Computed values

Crystal	Space group	System	observed	Theory	Remark	Result
cubic Cs₂MoTlF₆	Fm3̄m, cubic	-	-	HSE06@PBE	-	theoretical energy gap 3.46 eV
cubic Ag2O	Pn-3m	(111) surface, 5.4 Å film	-	PBE+D3(BJ)	-	electron affinity (EA) 4.57 eV
tetragonal IrPt	P4/mmm, tetragonal	-	-	DFT-PBEsol	-	mean density of states in a window of roughly ±0.4 eV centred on EF 1.373 states/eV per atom
rhombohedral NiCO₃	R3̄c, rhombohedral	zinc incorporated on the nickel sublattice (ZnNi), 1 out of 8	-	DFT-PBEsol	-	net spin magnetic moment per cell 2.001 μB; highest spin magnetic moment among all atomic sites 1.529 μB
3C-SiC	F4̄3m, cubic	neutral carbon monovacancy (VC), Si-rich case, periodic cell with 54 atoms	-	revPBE	doubtful: it includes the strain energy of another functional's geometry	formation energy 3.95 eV
orthorhombic MgCdPbO₄	Imma, orthorhombic	-	-	DFT (r2SCAN)	doubtful: it includes the strain energy of another functional's geometry	ΔH_mix relative to Cd₂PbO₄ (Fd3̄m) and Mg₂PbO₄ (Fd3̄m) 36.73 meV atom⁻¹
rock-salt NaCl	Fm-3m	(110) surface, 7.9 Å film	NaCl (Fm-3m): electron affinity 0.5 eV	r²SCAN+D3(BJ)	-	electron affinity (EA) 1.46 eV
monoclinic SnSi₂O₆	C2/c, monoclinic	neutral silicon monovacancy (VSi), 36-atom host supercell	-	DFT-PBEsol	doubtful: the moment doesn't fit the electron count, so bands are partly filled on this k-mesh	net spin magnetic moment per cell 2.786 μB; highest spin magnetic moment among all atomic sites 0.985 μB